Computed values

Calculations on an O atom (of a hydroxyl; neighbours Zn at 2.06 Å (which has 5 O), Zn at 2.14 Å (6 O), In at 2.18 Å (6 O); H at 0.972 Å; 0.97 Å from the defect) at interstitial H (charge +1; as a hydroxyl; nearest metals Zn at 2.5 Å, Zn at 2.5 Å, Zn at 2.5 Å, In at 2.7 Å and In at 2.8 Å) in a-In-Zn-O (cation ratio In:Zn = 1:1) with HSE06 on r2SCAN geometries (remark: such values missed their lab check; a learned potential made the glass; includes a lasting rearrangement of the glass) yield a C_Q (e²qQ/h) of ¹⁷O of -6.50 MHz and an EFG tensor asymmetry of 0.02.
With r²SCAN, we obtain for an O atom (neighbours In at 2.06 Å (which has 5 O), In at 2.10 Å (5 O), In at 2.17 Å (5 O); 2.54 Å from the defect) at an O vacancy (charge 0; the missing O was bonded to 3 In and 1 Ga; nearest metals Ga at 1.5 Å, In at 2.2 Å, In at 2.2 Å, In at 2.8 Å and In at 3.6 Å) in In-Ga-Zn oxide (amorphous, 10:1:1 metal atomic ratio) (remark: such values missed their lab check; a learned potential made the glass; the structure isn't a minimum in HSE06; includes a lasting rearrangement of the glass) a C_Q (e²qQ/h) of ¹⁷O of 5.83 MHz and an EFG tensor asymmetry of 0.70.
With r²SCAN, we obtain for a Si dangling bond (backed by two Si and one Ge) with added NH2 near the interface of HfO2/SiO2 on Si0.75Ge0.25(001) strained to Si (0.5 Å into the Si0.75Ge0.25 from interface 1, the upper (001) face of Si0.75Ge0.25 against SiO2) (remark: one site in one model; shallow levels aren't counted; a lower structure may be missing; its depth differs with its charge) a q (E_VBM ≤ E_F ≤ E_CBM, Si0.75Ge0.25) of 0.00 e.
With HSE06 ΔSCF on r2SCAN geometries, we obtain for Hf on Y's site next to a vacancy of O in cubic Y2O3 (Ia-3) (charge +1, on the Y site with 6 O at 2.25 to 2.33 Å, atom: O with 1 Hf at 2.09 Å and 3 Y at 2.30 to 2.37 Å, 2.1 Å from the defect) (remark: such values missed their lab check) an O 1s binding energy shift with respect to the pristine bulk of 0.58 eV.
Calculations on Y on Al's site next to a vacancy of N in wurtzite AlN (P63mc) (charge -1, spin 1, about Cs symmetry, nucleus: N with 4 Al at 1.87 to 1.94 Å, 3.56 Å from the atom with the most spin, mean of 2 alike) with HSE06 (remark: the ground state is unsure) yield a ¹⁴N principal hyperfine coupling constant (smallest in magnitude) of 12.4 MHz, a nitrogen-14 hyperfine interaction tensor eigenvalue with the middle absolute value of 12.5 MHz, a ¹⁴N hyperfine A-tensor eigenvalue with the largest absolute value of 16.3 MHz and a core-polarization contribution to the ¹⁴N isotropic hyperfine coupling constant of -0.97 MHz.
Calculations on the breaking of the Ga-O bond in a cluster model of Ga2O3, GaF2(H2O)-OGa(OH)2(H2O), by aqueous H2O2 along a pathway that preserves the latter's O-O bond (explicit solvation by 3 further H2O, 1 mol dm⁻³ etchant, mechanism in which the metal first coordinates the new ligand) with ωB97M-V/C-PCM//B3LYP-D4 (remark: this method missed its lab check; the change with temperature is unreliable; the metal has fewer neighbors than in many solids, so may react far more easily than its film; the metal may hold too few waters; ωB97M-V's barriers on metals are below measured ones; forms with a further bridge, which can be much lower, were left out) yield a log10 k (Eyring, per bond, k in s⁻¹, 80 °C, 1 M etchant) of 6.4.
Calculations on the reaction O-H* + POCl3 → O-POCl2* + HCl (first ligand exchange) on α-cristobalite SiO2(101) at a hydroxyl coverage of 4.9 nm⁻² (one OH per silanol Si) (computational cell spanning 1.63 nm^2) with r2SCAN+rVV10 yield a post-reaction bond distance R(P-O) of the newly formed bond of 1.55 Å.
With rev-vdW-DF2, we obtain for CH3CH(CH3)OH on CH2CHCHCH2/Ru(0001) at a precoverage of 2.0 CH2CHCHCH2/nm² (periodic surface cell of 1.02 square nanometres) a d_min(O–Ru), adsorbate O to surface Ru of 2.37 Å, a maximum C-C bond length within the adsorbate of 1.52 Å and a C–O bond distance in the adsorbate of 1.46 Å.
With PBEsol on r2SCAN+rVV10 geometries, we obtain for a shorted capacitor of wurtzite Al0.67Sc0.33N (0001) on Ti-ended TiN(111) and under W(110) (8 cation planes thick, ordered alloy with zigzag chains of the rarer cation, rock-salt TiN and bcc W strained to fit the film, abrupt single-domain model, at the top electrode) (remark: the same calculation in r2SCAN+rVV10 missed its lab check; the bottom electrode is strained by up to 5.6%; includes any change in the interface's bonding) a switching-induced shift of the electron injection barrier (P away from minus toward the electrode) of -0.43 eV.
Calculations on palladium diffusion by exchange with a vacancy in platinum dialuminide (Fm-3m, #225) (on the Al sublattice, in a pair with one Al vacancy) with RPBE on r2SCAN geometries (remark: not checked against measurements; activation energies built on it missed their lab check) yield a migration energy for three-dimensional diffusion of 1.30 eV and a maximum saddle-point energy of the dopant-moving jumps, with the lowest dopant–vacancy pair as zero of 1.30 eV.
Calculations on a C atom (bonded to 2 N, and to Ti of the surface) of intact adsorbed 1,3-dimethylimidazol-2-ylidene on hydroxylated anatase TiO2(001) surface (4.7 terminal OH/nm²) (0.78 nm⁻² coverage) with HSE06 ΔSCF on r2SCAN+rVV10 geometries (remark: the real surface's full reconstruction is left out; at best metastable, as a reacted form is lower) yield a C 1s core ionization energy (relative to the vacuum level of the surface with no adsorbate, calibrated using one experimental peak) of 291.27 eV.
Calculations on the step AlCl(ad) + H(ad) → HCl(ad) + Al(ad) on the Rh (100) facet with optB88-vdW//rev-vdW-DF2 (remark: the same calculation in rev-vdW-DF2 missed its lab check; freeing the products takes more than this barrier; only an estimate, as no saddle converged; a reactant or product has no intact minimum) yield a reaction barrier referenced to the separately adsorbed reactants of 1.83 eV.
With DD-PBE0 on HSE06 geometries, we obtain for a ruthenium-for-aluminum substitution in corundum (aluminum(III) oxide) (charge +1, spin 1, about C1 symmetry, nucleus: O with 3 Al at 1.85 to 2.00 Å and 1 Ru at 1.96 Å, 1.96 Å from the atom with the most spin) an isotropic ¹⁷O HFCC of -3.79 MHz, an electron–nuclear dipolar coupling constant T for ¹⁷O (A∥ = A_iso + 2T) of -6.13 MHz, a nuclear quadrupole coupling constant of ¹⁷O of -3.79 MHz and a spin density integrated over the atom's Voronoi cell of 0.060 electrons.
With rev-vdW-DF2, we obtain for an ordered monolayer of the phosphonic acid C8H19O3P (R-PO(OH)2 → RPO3H* + H*, R = octyl, H* on a surface anion) on bare β-Ga2O3(010) (1.46 molecules per nm², 1 per cell) (remark: this kind of calculation missed its lab check; protons moved, so the layer isn't quite the equation's product) a monolayer thickness (top atom of the uncoated surface to top atom of the molecules, excluding H) of 3.9 Å.
Calculations on a bilayer of ZrSSe (Se-Zr-S from the bottom) on ZrSSe (S-Zr-Se from the bottom) midway between AbC AcB and AbC BaC stacking (site letters run upward through the stack, cations lowercase and anions uppercase) with optB86b-vdW (remark: not checked against measurements; sensitive to the choice of valence shells) yield a stacking energy with respect to AbC AcB of 13.84 meV per unit cell and a perpendicular distance between facing atomic planes of neighbouring layers of 3.167 Å.
With r2SCAN+rVV10, we obtain for polar o-ZrO2 with 12.5% of the cations replaced by Y and 3.12% of the O sites left vacant as compensation ((111) film, biaxial strain ε = 0%, one quasi-random cation arrangement in a Zr28Y4O62 cell) (remark: a more distorted form of the stress-free polar phase is lower) an average Bader charge per O atom of -1.35 e.
With rev-vdW-DF2, we obtain for C2H4 on Al/Rh-terminated RhAl(110) with 5.9 preadsorbed AlCl per nm² (periodic surface cell of 1.01 square nanometres) an adsorbate net charge from Bader charge analysis of -0.16 e, a Δφ on adsorption of -0.07 eV and a largest harmonic frequency of the adsorbed species of 3093 1/cm.
Calculations on a magnesium-for-hafnium substitution adjacent to a scandium-for-hafnium substitution in hafnium zirconate (Pc, #7) (atomically ordered alloy, global-minimum geometry for each charge state q) with HSE06 (remark: the pair may not be bound; its two charges lie on unlike sites or axes; not checked against measurements) yield a transition level ε(3-/-) measured from the VBM of 1.67 eV, a linear pressure coefficient of ε(-1/-3) − E_VBM of 4 meV/GPa and a pressure coefficient of the energy separation from the (-1/-3) level up to the CBM of 7 meV/GPa.
Calculations on an O atom (bonded to 1 In and 2 Ga; 3.48 Å from the defect) at an O vacancy holding one H (charge -1; as H on metal; the missing O was bonded to 2 In and 1 Ga; nearest metals Zn at 1.6 Å, Ga at 1.7 Å, In at 2.3 Å, In at 2.5 Å and In at 3.7 Å) in In-Ga-Zn oxide (amorphous, 1:2:1 metal atomic ratio) with r²SCAN (remark: such values missed their lab check; a learned potential made the glass; metals trap two of the electrons, and in HSE06 such forms are almost never as stable as charge +1) yield a C_Q (e²qQ/h) of ¹⁷O of 4.99 MHz and an EFG tensor asymmetry of 0.85.
Calculations on the Si-N hydrolysis step in acidic wet etching of SiBN (modeled by the SiF3-NHBH2 cluster) with aqueous H3O⁺ (explicit solvation by 3 further H2O, 1 mol dm⁻³ etchant, by an associative mechanism) with PBE0-D3(BJ)/SMD//B3LYP-D4 (remark: this method missed its lab check; probably too high, as the hydronium must stay beside the bond) yield a Gibbs energy change ΔG for forming the prereaction complex from the separated reactants at 25 °C of 33.6 kJ mol⁻¹, a ΔG‡(TS1) vs. separated reactants (Si–O formation, 25 °C) of 56.2 kJ mol⁻¹, a ΔG for forming the first intermediate, an adduct, from the separate reactants at 25 °C of 54.7 kJ mol⁻¹, a ΔG(separated reactants → transition state 2) for forming the Si–O bond at 25 °C of 96.5 kJ mol⁻¹, a free energy of intermediate 2 (an adduct) with respect to the isolated reactants at 25 °C of 82.8 kJ mol⁻¹ and a ΔG‡ for H transfer via TS3 measured from the separated reactants at 25 °C of 83.0 kJ mol⁻¹.
With PBEsol, we obtain for Cl occupying a Co site at the coincidence-site-lattice Σ5 (310)[001] symmetric tilt boundary in fluorite CoSi2 (solute coverage of one atom per 0.89 nm²) (remark: not checked against measurements) an E_seg,min (from a substitutional site in bulk CoSi2, negative if bound) of -0.45 eV.
Calculations on O at the Σ11 (113) symmetric tilt boundary about [1-10] in fcc Al (solute in interstitial positions, 2.52 per nm² of boundary area) with r²SCAN yield a shortest oxygen-aluminum distance of 1.85 Å and a normal expansion relative to the clean grain boundary of 0.11 Å.
Calculations on thermal ALD of W on W(110) from WF6, then CH3CH(CH3)OH (doses: 10 Pa for 2 s then 100 Pa for 10 s, with 5 s purges) with a mean-field microkinetic model on RPBE//rev-vdW-DF2 (worse than guessing on published processes) (remark: this model missed its lab check; no growth of W; that may be false, as this functional puts deposition too far uphill) yield a net GPC (W, 100 °C) of 0.00 atoms/nm², a net GPC (W, 200 °C) of 0.00 atoms/nm² and a net GPC (W, 300 °C) of -0.028 atoms/nm².
With r2SCAN ΔSCF, we obtain for S on O's site next to Sc on Hf's site in monoclinic HfO2 (P21/c) (charge -1, on the O site with 3 Hf at 2.04 to 2.14 Å, atom: S with 1 Sc at 2.35 Å, 4 Hf at 2.37 to 3.15 Å and 8 O at 2.72 to 3.03 Å, part of the defect) (remark: such values missed their lab check, which had only other elements) a ΔE_B(S 2p) relative to S_O (q = 0) of -0.42 eV, a S 2p initial-state CLS vs. S_O (q = 0) of -0.39 eV and a core-hole screening contribution to the S 2p binding-energy shift with respect to substitutional S_O with charge 0 of -0.03 eV.
Calculations on Mg interstitial in a-Ta39Al14N47 (optimized from starting points in the largest free-volume pockets, avg. over sites) with r²SCAN (remark: this method missed its lab check; a learned potential made the glass; single hops understate the barrier to diffusion) yield a lowest hopping barrier (single jump) of 1.45 eV and an E_sol at the TS of the minimum-barrier hop (vs. bulk Mg) of 2.21 eV.
Calculations on an oxygen-for-tellurium substitution in alpha-germanium(II) telluride with HSE06 (remark: this method missed its lab check) yield a highest stable charge state of 0.00 e.
Calculations on an O atom (bonded to 2 In and 2 Zn; to 1 In and 2 Zn without the defect; 2.82 Å from the defect) at an O vacancy holding one H (charge -1; as H on metal; the missing O was bonded to 2 In and 1 Zn; nearest metals In at 1.4 Å, In at 2.0 Å, Zn at 3.1 Å, Zn at 3.2 Å and In at 3.7 Å) in amorphous In-Zn oxide (In:Zn = 2:1) with HSE06 on r2SCAN geometries (remark: such values missed their lab check; a learned potential made the glass; metals trap two of the electrons, and in HSE06 such forms are almost never as stable as charge +1; includes a lasting rearrangement of the glass) yield a C_Q (e²qQ/h) of ¹⁷O of -2.40 MHz.
Calculations on interstitial hydrogen near the interface of amorphous SiO2 on (-201) β-Ga2O3 (0.1 Å into the β-Ga2O3 from interface 2, bonded to 1 O at charge +1, bonded to 1 Ga at charge -1) with HSE06 (remark: one site in one model; the H stays a proton, with its electrons on the stack's own atoms) yield a net spin magnetic moment in charge state 0 of 1 μ_B, a d(H–O), shortest bond of the H atom, q = 0 of 0.979 Å, an IAO charge of the H atom, charge state 0 of 0.39 e and a maximum Hirshfeld spin moment on a single atom (Ga), charge state 0 of 0.53 μ_B.
Calculations on a platinum-for-aluminum substitution in Al1 In1 P2 (P-4m2, #115) with HSE06 yield a PL FWHM (300 K, electron capture, initial charge 0) of 0.26 eV.
With r²SCAN, we obtain for an O atom (bonded to 1 In and 2 Ga; 1.59 Å from the defect) at an O vacancy (charge +2; the missing O was bonded to 3 Ga; nearest metals Ga at 1.8 Å, Ga at 2.3 Å, Ga at 2.4 Å, Ga at 2.5 Å and In at 3.5 Å) in a-In-Ga-O (cation ratio In:Ga = 1:5) (remark: such values missed their lab check; a learned potential made the glass) a C_Q (e²qQ/h) of ¹⁷O of 4.58 MHz and an EFG tensor asymmetry of 0.73.
With PBE0-D3(BJ)//ωB97X-D3(BJ), we obtain for gaseous CuF(hfac)⁺ (triplet, cation of: fluoro(hexafluoroacetylacetonato)copper) (remark: the singlet is spin-contaminated, so the true gap is probably about twice this; a ground state's spin is unsure) an electronic energy difference (singlet minus triplet) of 0.03 eV.
Calculations on the band of the antisymmetric Si-C stretch of CH3 bonded to Si (mixed with the rock of CH3 bonded to Si; 2 modes per cell) at the reacting site after the step O-H* + SiMe3(NMe2) → O-SiMe3* + HNMe2 on amorphous InGaZnO4 with 6.9 OH/nm² (slab model with a cell area of 1.2 nm²) with r2SCAN+rVV10 (remark: such values missed their lab check in r2SCAN+rVV10; one small patch, and a learned potential made the glass; the product may have lower forms) yield an intensity-weighted centroid of the harmonic frequencies of 680 1/cm and a harmonic frequency with H replaced by D of 549 1/cm.